DFT results

clean Mo(110) surface, band of the torsion of CH3 bonded to three Mo (one mode per cell) at the reacting site after the step GaMe3 → GaMe2* + Me*, supercell cross-section 1.1 nm² by r2SCAN+rVV10 (remark: such values missed their lab check in r2SCAN+rVV10; the product may have lower forms) -> band position (harmonic approximation) 447 1/cm, harmonic wavenumber ν̃ of the deuterated analogue (D instead of H) 318 1/cm
α-cristobalite SiO2(101) with 4.9 single silanols per nm², band of the Si-O stretch of OH bonded to Hf and Si (one mode per cell) at the reacting site after the step O-HfBr3* + H2O → O-HfBr2(OH)* + HBr (earlier: HfBr4 binds at O-H and loses Br as HBr), 1.6 nm² cell by DFT-PBEsol (remark: such values missed their lab check in r2SCAN+rVV10; the product may have lower forms) -> band position (harmonic approximation) 862 1/cm